First-principles data

| Crystal | Symmetry | Theory | Density [g/cm^3] | Average nearest-neighbour interatomic distance [Å] | Cell length a [Å] | c [Å] |
|---|---|---|---|---|---|---|
| hexagonal LiNbO2 | P-6m2 | PBEsol | 5.532 | 2.056 | 2.860 | 22.34 |